compound	space group	system	theory	result
tantalum niobium molybdenum sulfide (TaNb2MoS8)	Pmm2	under 0.5 GPa pressure	r2SCAN+D3(BJ)	mean atomic volume 18.9 Å³ per atom
1T-ZrTe2	P-3m1	uniaxial strain ∥ [11-20]: +2%	DFT-PBEsol	electronic DOS in a window of about ±0.2 eV centered on the Fermi energy 0.316 states/eV per atom; average electron speed at the Fermi level 4.212 10⁵ m/s
Ti2ZnN MAX phase	-	biaxial ε∥ = -1%, (0001) plane	DFT-r2SCAN	strain along the (0001) plane normal 0.710 %
ZrSeTe	P-1	-	rev-vdW-DF2	electronic DOS in a window of about ±0.4 eV centered on the Fermi energy 0.232 states/eV per atom